DFT results

| Compound | Symmetry | Theory | Remark | Result |
|---|---|---|---|---|
| PdCu23O24 | #2 | r²SCAN+U | - | largest atomic magnetic moment 0.65 μB; magnetization 0.07 T; magnetic energy difference ΔE = E_other − E_FM (lowest-energy other order) -35 meV per magnetic atom |
| Sc3Pa | #187 | r2SCAN | - | largest atomic magnetic moment 0.46 μB; magnetization 0.14 T; unsigned degree of spin polarisation at E_F 7 %; magnetic energy difference ΔE = E_other − E_FM (lowest-energy other order) 4 meV per magnetic atom |
| Cu4Ni5 | #164 | r2SCAN | the magnetic order is undecided | largest atomic magnetic moment 0.83 μB; magnetization 0.41 T; unsigned degree of spin polarisation at E_F 62 %; magnetic energy difference ΔE = E_other − E_FM (lowest-energy other order) 1 meV per magnetic atom |
| In3Ti9O2 | #12 | r2SCAN | - | largest atomic magnetic moment 0.74 μB; magnetization 0.00 T; unsigned degree of spin polarisation at E_F 0.00 %; magnetic energy difference ΔE = E_other − E_FM (lowest-energy other order) -23 meV per magnetic atom |